TiSSe, two-dimensional crystal, uniaxial strain ε$_{yy}$ = +2%, y in-plane and ⊥ shortest lattice vector; GFN1-xTB (tight binding); total energy per atom referenced to zero strain: 1.590 meV per atom; uniaxial membrane stress (negative in compression): 0.790 N/m
GaAgTi (P6$_3$/mmc), +1% (0001) biaxial strain; SevenNet-0 (machine-learned potential); total energy per atom referenced to zero strain: 1.836 meV per atom; average of the two in-plane principal stresses (tension taken as positive): 1.714 GPa
B$_2$AsBi (R3m), +2% axial strain in the [11$\bar{2}$0] direction; r2SCAN+SOC; total energy per atom referenced to zero strain: 4.161 meV per atom; uniaxial stress (tension positive): 3.811 GPa
Nb$_2$Ca$_2$O$_7$ (C2/m), +2% (001) biaxial strain; MACE-MPA-0 (machine-learned potential); total energy per atom referenced to zero strain: 3.659 meV per atom; average of the two in-plane principal stresses (tension taken as positive): 1.708 GPa
La4Pt2Pd2As3P (C2), -2% biaxial strain in the (001) plane; DFT-PBEsol (remark: doubtful); total energy per atom referenced to zero strain: 15.67 meV per atom
O1-NiO$_2$, -0.8% axial strain in the [1$\bar{1}$00] direction; PET-OMAD-S+D3(BJ) (machine-learned potential); total energy per atom referenced to zero strain: 0.581 meV per atom; uniaxial stress (tension positive): -2.401 GPa
ZrCdN$_2$ (I4$_1$/amd), +1% axial strain in the [001] direction; DFT-PBEsol; total energy per atom referenced to zero strain: 0.323 meV per atom; uniaxial stress (tension positive): 1.088 GPa
C (R-3m), +1.2% shear strain between [1-100] and [11-20]; BEEF-vdW (remark: doubtful: the cell may not be fully relaxed); total energy per atom referenced to zero strain: 1.749 meV per atom; shear stress: 4.803 GPa
In$_2$Au (Fm$\bar{3}$m), +3% (110) biaxial strain, out-of-plane dimension fixed; DFT (LDA) (remark: doubtful); total energy per atom referenced to zero strain: 19.23 meV per atom
ZnSiO$_3$ (R32), -0.5% (0001) biaxial strain; rigid-ion Morse (force field); total energy per atom referenced to zero strain: 0.685 meV per atom; average of the two in-plane principal stresses (tension taken as positive): -2.465 GPa
Bi$_2$Sb$_4$SeTe$_8$ (Cm), +2.4% (001) biaxial strain; MACE-MPA-0+D3(BJ) (machine-learned potential); total energy per atom referenced to zero strain: 5.564 meV per atom; average of the two in-plane principal stresses (tension taken as positive): 1.129 GPa
W, -1.5% axial strain in the [111] direction; GFN1-xTB (tight binding); total energy per atom referenced to zero strain: 5.179 meV per atom; uniaxial stress (tension positive): -7.067 GPa
Hg$_2$Cd$_3$S$_5$ (Imm2), +0.75% (001) biaxial strain; CHGNet 0.3.0+D3(BJ) (machine-learned potential); total energy per atom referenced to zero strain: 0.267 meV per atom; average of the two in-plane principal stresses (tension taken as positive): 0.231 GPa
AuW$_3$ (Pm$\bar{3}$n), -0.8% axial strain in the [111] direction; AM05; total energy per atom referenced to zero strain: 0.352 meV per atom; uniaxial stress (tension positive): -0.963 GPa
RbScGaF7 (Amm2), -1.2% uniaxial strain along [001]; DFT-PBEsol; total energy per atom referenced to zero strain: 0.774 meV per atom; uniaxial stress (tension positive): -1.088 GPa
Al$_4$PAsSb$_2$ (Cm), -1.5% axial strain in the [001] direction; MACE-MPA-0 (machine-learned potential); total energy per atom referenced to zero strain: 1.442 meV per atom; uniaxial stress (tension positive): -1.206 GPa